Calculated properties

Calculations on Tb(Ca) in Ca1 O5 Ti2 (space group Pbam) (at the chemical potential limit most favorable to the defect) with r2SCAN with HSE06 band edges (remark: further charges may be stable) yield an energy of formation for net charge +1 with the electron chemical potential at the VBM of -4.08 eV.